Computed values

r2SCAN with the coupling to phonons gives LaYMg4 (F-43m) an electronic specific heat coefficient γ calculated with r2SCAN of 29.80 mJ/(mol K²).
r2SCAN with the coupling to phonons gives Pd8GaGe2 (C2/m) an electronic specific heat coefficient γ calculated with r2SCAN of 15.58 mJ/(mol K²).
r2SCAN with the coupling to phonons gives InSnTe2 (R-3m) an electronic specific heat coefficient γ calculated with r2SCAN of 7.86 mJ/(mol K²).
r2SCAN with the coupling to phonons gives YPt8P2 (C2/m) an electronic specific heat coefficient γ calculated with r2SCAN of 16.21 mJ/(mol K²).
r2SCAN with the coupling to phonons predicts that HfZrO (Pmn2_1) has an electronic specific heat coefficient γ calculated with r2SCAN of 2.55 mJ/(mol K²).
r2SCAN with the coupling to phonons predicts that Ta4N5 (I4/m) has an electronic specific heat coefficient γ calculated with r2SCAN of 8.44 mJ/(mol K²).
r2SCAN with the coupling to phonons gives Ho6BeS5 (C2/m) an electronic specific heat coefficient γ calculated with r2SCAN of 10.87 mJ/(mol K²).